* amorphous InGaZnO$_4$ with a low mass density of 5.24 g cm⁻³, In atom (bonded to 5 O; 2.59 Å from the defect) at interstitial H (charge -1; as a hydroxyl; nearest metals Zn at 2.5 Å, In at 2.5 Å, In at 2.6 Å, Zn at 2.6 Å and In at 3.6 Å): LAK on r²SCAN geometries (remark: such values missed their lab check, which had only other elements; a learned potential made the glass; metals trap two of the electrons, and in HSE06 such forms are almost never as stable as charge +1; includes a lasting rearrangement of the glass) QCC C_Q for In-115 182 MHz
* amorphous In-Zn oxide (In:Zn = 1:1), In atom (bonded to 6 O; 3.83 Å from the defect) at an O vacancy holding one H (charge +1; as H on metal; the missing O was bonded to 2 In and 1 Zn; nearest metals Zn at 1.9 Å, In at 1.9 Å, In at 2.1 Å, Zn at 3.4 Å and Zn at 3.5 Å): DFT (r2SCAN) (remark: such values missed their lab check, which had only other elements; a learned potential made the glass) QCC C_Q for In-115 -149 MHz, EFG asymmetry parameter η 0.89
* amorphous InGaZnO_x (In/Ga/Zn molar ratio 1/2/1), In atom (bonded to 5 O and 1 H; to 5 O without the defect; 2.01 Å from the defect) at an O vacancy holding two H (charge +2; as one H on metal and a hydroxyl; the missing O was bonded to 1 In, 2 Ga and 1 Zn; nearest metals Ga at 1.7 Å, Ga at 2.2 Å, In at 2.4 Å, Zn at 2.5 Å and Zn at 3.6 Å): LAK on r²SCAN geometries (remark: such values missed their lab check, which had only other elements; a learned potential made the glass) QCC C_Q for In-115 -270 MHz
* amorphous InGaZnO_x (In/Ga/Zn molar ratio 3/1/1), In atom (bonded to 6 O at 2.13 to 2.26 Å), undefected host, quenched structure no. 3: LAK on r²SCAN geometries (remark: such values missed their lab check, which had only other elements; a learned potential made the glass) QCC C_Q for In-115 -186 MHz
* amorphous InGaZnO_x (In/Ga/Zn molar ratio 3/1/2), In atom (bonded to 5 O; 2.68 Å from the defect) at an O vacancy holding one H (charge -1; as H on metal; the missing O was bonded to 3 In; nearest metals In at 1.5 Å, In at 2.2 Å, Ga at 2.5 Å, In at 2.7 Å and In at 3.5 Å): DFT (r2SCAN) (remark: such values missed their lab check, which had only other elements; a learned potential made the glass; it may ionize in a larger cell; metals trap two of the electrons, and in HSE06 such forms are almost never as stable as charge +1; includes a lasting rearrangement of the glass) QCC C_Q for In-115 -222 MHz, EFG asymmetry parameter η 0.44
* amorphous In-Ga-Zn oxide (In:Ga:Zn = 1:1:4), In atom (bonded to 6 O at 2.10 to 2.30 Å), defect-free, quenched sample 2: LAK on r²SCAN geometries (remark: such values missed their lab check, which had only other elements; a learned potential made the glass) QCC C_Q for In-115 -163 MHz
* amorphous InGaZnO_x (In/Ga/Zn molar ratio 10/1/1), In atom (bonded to 5 O at 2.08 to 2.17 Å), undefected host, quenched structure no. 4: DFT (r2SCAN) (remark: such values missed their lab check, which had only other elements; a learned potential made the glass) QCC C_Q for In-115 189 MHz, EFG asymmetry parameter η 0.79
* amorphous In-Ga oxide (In:Ga = 3:1), In atom (bonded to 6 O; 3.98 Å from the defect) at an O vacancy holding one H (charge +1; as H on metal; the missing O was bonded to 2 In and 2 Ga; nearest metals Ga at 2.0 Å, In at 2.1 Å, Ga at 2.3 Å, In at 2.7 Å and Ga at 3.3 Å): LAK on r²SCAN geometries (remark: such values missed their lab check, which had only other elements; a learned potential made the glass) QCC C_Q for In-115 157 MHz
* amorphous InGaZnO_x (In/Ga/Zn molar ratio 2/1/1), In atom (bonded to 6 O; to 5 O without the defect; 2.76 Å from the defect) at interstitial H (charge -1; as a hydroxyl; nearest metals Ga at 2.5 Å, Ga at 2.6 Å, In at 2.7 Å, In at 2.7 Å and In at 2.8 Å): DFT (r2SCAN) (remark: such values missed their lab check, which had only other elements; a learned potential made the glass; metals trap two of the electrons, and in HSE06 such forms are almost never as stable as charge +1; includes a lasting rearrangement of the glass) QCC C_Q for In-115 232 MHz, EFG asymmetry parameter η 0.35
* amorphous form of In$_2$O$_3$, In atom (bonded to 6 O; 3.73 Å from the defect) at interstitial H (charge -1; as H on metal; nearest metals In at 1.8 Å, In at 2.0 Å, In at 2.5 Å, In at 3.3 Å and In at 3.7 Å): DFT (r2SCAN) (remark: such values missed their lab check, which had only other elements; a learned potential made the glass; usually not the lowest form at this charge) QCC C_Q for In-115 286 MHz, EFG asymmetry parameter η 0.61
* amorphous In-Ga oxide (In:Ga = 1:2), In atom (bonded to 5 O; 2.98 Å from the defect) at interstitial H (charge -1; as a hydroxyl; nearest metals In at 2.4 Å, In at 2.7 Å, In at 2.7 Å, In at 2.8 Å and In at 3.0 Å): LAK on r²SCAN geometries (remark: such values missed their lab check, which had only other elements; a learned potential made the glass; it may ionize in a larger cell; metals trap two of the electrons, and in HSE06 such forms are almost never as stable as charge +1; includes a lasting rearrangement of the glass) QCC C_Q for In-115 -154 MHz
* amorphous In-Ga-Zn oxide (In:Ga:Zn = 2:1:2), In atom (with a share of the trapped electrons; neighbours O at 2.10, 2.12, 2.12 and 2.64 Å; nearest metal In at 2.88 Å; 3.46 Å from the defect) at an O vacancy holding one H (charge -1; as H on metal; the missing O was bonded to 2 In, 1 Ga and 1 Zn; nearest metals Zn at 1.9 Å, In at 2.0 Å, In at 2.5 Å, Ga at 2.6 Å and Zn at 3.2 Å): DFT (r2SCAN) (remark: such values missed their lab check, which had only other elements; a learned potential made the glass; metals trap two of the electrons, and in HSE06 such forms are almost never as stable as charge +1) QCC C_Q for In-115 178 MHz, EFG asymmetry parameter η 0.74
* amorphous InGaZnO_x (In/Ga/Zn molar ratio 4/2/3), In atom (bonded to 5 O and 1 H; to 6 O without the defect; 2.02 Å from the defect) at an O vacancy holding one H (charge -1; as H on metal; the missing O was bonded to 2 In and 2 Zn; nearest metals In at 2.1 Å, Zn at 2.2 Å, Zn at 2.3 Å, In at 2.4 Å and In at 2.8 Å): DFT (r2SCAN) (remark: such values missed their lab check, which had only other elements; a learned potential made the glass; it may ionize in a larger cell; metals trap two of the electrons, and in HSE06 such forms are almost never as stable as charge +1) QCC C_Q for In-115 173 MHz, EFG asymmetry parameter η 0.69
* amorphous InGaZnO_x (In/Ga/Zn molar ratio 2/2/1), In atom (bonded to 4 O; 2.84 Å from the defect) at interstitial H (charge +1; as a hydroxyl; nearest metals Ga at 2.5 Å, Zn at 2.6 Å, In at 2.8 Å, In at 2.8 Å and In at 3.0 Å): DFT (r2SCAN) (remark: such values missed their lab check, which had only other elements; a learned potential made the glass) QCC C_Q for In-115 221 MHz, EFG asymmetry parameter η 0.42
* amorphous InGaZnO_x (In/Ga/Zn molar ratio 5/1/3), In atom (bonded to 4 O and 1 H; to 5 O without the defect; 2.03 Å from the defect) at interstitial H (charge -1; as H on metal; nearest metals In at 2.0 Å, In at 2.0 Å, Zn at 2.4 Å, Zn at 2.8 Å and In at 3.6 Å): HSE06 on r²SCAN geometries (remark: such values missed their lab check, which had only other elements; a learned potential made the glass; usually not the lowest form at this charge) QCC C_Q for In-115 -171 MHz
* amorphous InGaZnO_x (In/Ga/Zn molar ratio 5/1/6), In atom (bonded to 6 O; 3.93 Å from the defect) at an O vacancy holding two H (charge 0; as two H on metals; the missing O was bonded to 2 In and 1 Ga; nearest metals Ga at 1.8 Å, In at 2.1 Å, Zn at 3.0 Å, In at 3.2 Å and Zn at 3.4 Å): LAK on r²SCAN geometries (remark: such values missed their lab check, which had only other elements; a learned potential made the glass; includes a lasting rearrangement of the glass) QCC C_Q for In-115 -171 MHz
* amorphous InGaZnO_x (In/Ga/Zn molar ratio 2/3/1), In atom (bonded to 5 O; 2.86 Å from the defect) at interstitial H (charge +1; as a hydroxyl; nearest metals In at 2.7 Å, In at 2.8 Å, In at 2.9 Å, In at 2.9 Å and In at 3.0 Å): LAK on r²SCAN geometries (remark: such values missed their lab check, which had only other elements; a learned potential made the glass) QCC C_Q for In-115 315 MHz
* In-Ga-O in the amorphous phase (In:Ga at. ratio 1:1), In atom (bonded to 5 O at 2.06 to 2.43 Å), undefected host, quenched structure no. 4: LAK on r²SCAN geometries (remark: such values missed their lab check, which had only other elements; a learned potential made the glass) QCC C_Q for In-115 -165 MHz
* amorphous InGaZnO_x (In/Ga/Zn molar ratio 4/1/1), In atom (bonded to 5 O; 2.75 Å from the defect) at an O vacancy holding one H (charge +1; as H on metal; the missing O was bonded to 4 In; nearest metals In at 2.0 Å, In at 2.1 Å, In at 2.2 Å, In at 2.8 Å and In at 3.7 Å): LAK on r²SCAN geometries (remark: such values missed their lab check, which had only other elements; a learned potential made the glass) QCC C_Q for In-115 -273 MHz
* In-Zn-O in the amorphous phase (In:Zn at. ratio 5:1), In atom (bonded to 5 O at 2.01 to 2.20 Å), undefected host, quenched structure no. 1: LAK on r²SCAN geometries (remark: such values missed their lab check, which had only other elements; a learned potential made the glass) QCC C_Q for In-115 -190 MHz
* In-Zn-O in the amorphous phase (In:Zn at. ratio 2:1), In atom (neighbours O at 2.02, 2.05, 2.09 and 2.13 Å; nearest metal In at 3.22 Å; 2.42 Å from the defect) at an O vacancy (charge +2; the missing O was bonded to 3 In; nearest metals In at 2.2 Å, In at 2.4 Å, In at 2.6 Å, In at 3.2 Å and Zn at 3.3 Å): DFT (r2SCAN) (remark: such values missed their lab check, which had only other elements; a learned potential made the glass; the sign means little, as η is near 1) QCC C_Q for In-115 203 MHz, EFG asymmetry parameter η 0.98
* amorphous InGaZnO_x (In/Ga/Zn molar ratio 2/1/3), In atom (bonded to 5 O; to 6 O without the defect; 2.55 Å from the defect) at an O vacancy holding one H (charge +1; as H on metal; the missing O was bonded to 1 In, 1 Ga and 2 Zn; nearest metals Ga at 1.8 Å, Zn at 2.0 Å, Zn at 2.4 Å, In at 2.6 Å and Zn at 3.5 Å): DFT (r2SCAN) (remark: such values missed their lab check, which had only other elements; a learned potential made the glass) QCC C_Q for In-115 245 MHz, EFG asymmetry parameter η 0.67